Simulation summary

ωB97X-D3(BJ) run on reaction of IrF6 with H2O2 to form Ir(OOH)F5 and HF in the gas phase (remark: spin-contaminated) finished: reaction entropy ΔSr (298 K, 1 bar) = -8.3 J/(mol K), zero-point energy difference (products minus reactants) = -7.6 kJ/mol
LAK on r2SCAN+rVV10 geometries run on 2H-stacked MoTe2 (P63/mmc) in which titanium substitutes for 4.17% of the molybdenum atoms (impurity density 5.4×10²⁰ cm⁻³), bulk van der Waals crystal, ordered neutral dopants, lattice fixed at undoped-host r2SCAN+rVV10 values, mm2 (C2v) site, without spin-orbit coupling (remark: not checked against measurements; another form is close in energy, and other methods may prefer it) finished: Ti share of the CB edge = 1.5 %, exchange splitting of the conduction band minimum (minority minus majority spin) = 0.069 eV
DFT-r2SCAN run on baddeleyite-type HfO2, Ba–H defect pair (Ba_{Hf}–H_{i}), total magnetization (μB): 0 for q = +1, 1 for q = 0 (remark: one charge is never the lowest (negative U); the host also self-traps holes; such energies were too low in their lab check) finished: vertical hole photoionization energy of the defect in charge state +1 = 4.22 eV
LAK on r2SCAN geometries run on a-InGaZnO (In:Ga:Zn = 3:1:1), O atom (bonded to 1 In and 2 Ga; 3.44 Å from the defect) at interstitial H (charge +1; as a hydroxyl; nearest metals In at 2.6 Å, Ga at 2.7 Å, In at 2.7 Å, In at 2.8 Å and In at 2.8 Å) (remark: such values missed their lab check; a learned potential made the glass) finished: electric quadrupole coupling constant C_Q of the O-17 nucleus = 4.84 MHz
RPBE//rev-vdW-DF2 run on cyclo[C(CH3)CH2CH2CH2CH2]_ads → cyclo[C(CH3)CH2CH2CH2CH]_ads + H_ads at the rhodium (100) surface finished: ETS − EIS, with the adsorbed reactant as initial state = 0.08 eV
DFT-r2SCAN run on β-Si3N4 [P63/m], Ge on Si's site next to Hf on Si's site, charge -2 finished: Bader charge on a single N atom at 3.4 Å from the defect centre, the lower of 2 distinct values there = -2.33 e, q_Bader(N) for one atom 3.4 Å from the defect center (higher of 2 distinct values at this distance) = -2.23 e, Bader charge of one N atom 3.6 Å from the defect center = -2.33 e, Bader charge of one Si atom 3.8 Å from the defect center = 3.11 e, Bader charge of one Si atom 3.9 Å from the defect center = 3.11 e, Bader charge of one Si atom 4.0 Å from the defect center = 3.11 e
rev-vdW-DF2 on r2SCAN+rVV10 geometries run on CaMgSi2O6 in the amorphous state, one He atom, at one cell's bottleneck, in a ring of 2 Mg, 3 Si and 5 O atoms, centred 1.86 Å from the nearest atom of the undisturbed glass, closest contact He to O 2.12 Å (remark: not checked against measurements; a learned potential made the glass) finished: energy barrier for permeation from the gas phase to the highest saddle point on the most favourable path through the glass = 1.09 eV, energy barrier for diffusion along the easiest path through the glass (highest point minus lowest-energy site) = 0.95 eV
DFT-r2SCAN run on anatase TiO2 [I41/amd], Co on Ti's site, net spin 1 μB at charge 0 and 2 μB at charge -1, in a metastable form at charge -1 (remark: the same atoms are lower as another defect; a lower electronic state was found; the host also self-traps holes; such energies were too low in their lab check) finished: Eem for hole capture at q = -1 (vertical, if radiative) = 0.57 eV, vertical hole photoionization energy of the defect in charge state 0 = 2.17 eV
DFT-r2SCAN run on amorphous In-Ga-O with In:Ga = 3:1, O atom (bonded to 2 In and 1 Ga at 1.83 to 2.15 Å), no defects, quench #5 (remark: such values missed their lab check; a learned potential made the glass) finished: electric quadrupole coupling constant C_Q of the O-17 nucleus = 5.42 MHz, EFG asymmetry parameter η = 0.42
DD-r2SCAN run on cubic Cu2O [Pn-3m], N–N defect pair (NO–NO), minimum-energy configuration at every charge state (remark: the spin is unsure; not checked against measurements) finished: charge-state +1 relaxation volume, Fermi level pinned to the valence band edge = -2.7 Å³, relaxation volume ΔV_rel of the +1 charge state, Fermi energy at the conduction band edge = 0.6 Å³
DFT-r2SCAN run on crystalline InP (F-43m) containing 6.25 Ga_In impurities per hundred In sites (1.2×10²¹ cm⁻³), periodic supercell, dopant charge state q = 0, undoped r2SCAN+rVV10 cell parameters, site point group -43m (remark: not checked against measurements) finished: mean nearest-neighbour distance of gallium = 2.404 Å, distance of Ga from the ideal lattice position = 0.00 Å, average first-nearest-neighbor (1NN) distance at the host site prior to substitution = 2.549 Å
rev-vdW-DF2 run on SiCl4* → SiCl3* + Cl*, Ni/Si-terminated NiSi(111), 1.9 acac nm⁻² precoverage, 1.54 nm² cell, acac: acetylacetonate (remark: the barrier may be too low, as DFT didn't follow the whole path) finished: d(Si–Cl) at the transition state for the bond being cleaved = 2.62 Å, abs(ν_imag) at the TS, rigid slab = 106 1/cm, net adsorbate charge at the transition state from Bader analysis = -0.76 e, zero-point energy contribution to the forward activation barrier = -0.05 eV
BEEF-vdW on rescaled rev-vdW-DF2 geometries run on Pd in place of one Mo atom 4.0 Å below the stepped Mo(321) surface (remark: the same calculation in rev-vdW-DF2 missed its lab check on pure metals) finished: substitution energy E_sub (Pd on the Mo site, elemental solid reference states) = 0.89 eV
RPBE run on tetragonal VAl3 [I4/mmm], D0₂₂, uniaxial tension along [100], other stresses relaxed (remark: not checked against measurements; in r2SCAN an instability sets in before the peak) finished: ε_eng at peak tensile stress = 13.8 %
PBEsol + harmonic transition-state theory on rescaled r2SCAN geometries and vibrations run on trigonal Ta2N [P-31m], Br hopping between interstitial positions, fastest direction, in the (001) plane, at 1 bar Br2, assuming a dilute solution and no compound formation (remark: not checked against measurements; the lowest interstitial has a host atom off its site, which may take a high barrier to reach; in the undisturbed crystal it would dissolve less, bind to vacancies more strongly and perhaps move faster; the small cell strains the interstitial, raising its energy; the small cell strains the saddle, raising its energy; reaching this path from the most stable site may cost more) finished: log₁₀[Φ/(atoms m⁻¹ s⁻¹)] at 100 °C = -89.8, log₁₀[Φ/(atoms m⁻¹ s⁻¹)] at 400 °C = -42.5, log₁₀[Φ/(atoms m⁻¹ s⁻¹)] at 800 °C = -20.5
r2SCAN+rVV10 run on monoclinic (P21/c) ZrO2 with Eu on 12.5% of the cation sites and compensating vacancies on 3.12% of the O sites, stress-free, one quasi-random Zr28Eu4O62 cell finished: mean BEC of Eu = 4.04 e, mean BEC of Zr = 5.24 e, mean BEC of O = -2.63 e